Calculated properties

Fe3Ni2, (0001) film, about 8 Å thick ({111} on the underlying cubic axes), with Ru for the outermost Fe by PBE → magnetic moment 1.78 μB per atom
Nb2N3 (10-10) in No. 164, t_film = 10.4 Å by LDA → work function 3.39 eV